Calculated properties

[SevenNet-l3i5 (machine-learned potential)] AuAlO2 (R-3m): V/N = 11.2 Å3/atom
[GLLB-SC] AlGa₂As₃ (P3m1, No. 156), under biaxial strain of +2.4% in the (0001) plane: hole conductivity effective mass (directional harmonic mean) = 0.144 m_e
[PBE] Ti₄CP₂ (P6̄2m, No. 189): E_f = -1.10 eV per atom
[r2SCAN] BaVS3 (P63/mmc), on the lattice of BaZrS3: magnetic moment = 0.20 Bohr magnetons per atom
[PBE] MoWTe₄, two-dimensional structure, in-plane uniaxial ε = -1.5%, ⊥ shortest lattice translation: E_vac − E_CBM = 3.55 eV
[PBEsol] Zn₂Na (P6/mmm, No. 191), at 8 GPa: V/N = 15.4 Å3/atom
[PBEsol] SnVS₄ (Cmmm, No. 65), at 2 GPa: distance from vanadium to the furthest atom in its first coordination sphere = 2.343 angstrom, volumetric strain = -2.162 %
[r2SCAN] ThAl2 (P6/mmm): unit-cell parameter a = 4.403 angstrom, lattice parameter c = 4.189 angstrom, ρ_calc = 6.752 g/cm³, average nearest-neighbor distance ⟨dNN⟩ = 2.793 angstrom, minimum distance from Al to its nearest neighbors = 2.542 angstrom, distance from aluminum to the furthest atom in its first coordination sphere = 2.542 angstrom; vs experimental value: a = 4.412, c = 4.173 Å (C32), density 6.85 g/cm³ (AlB2 type, powder, X-ray density)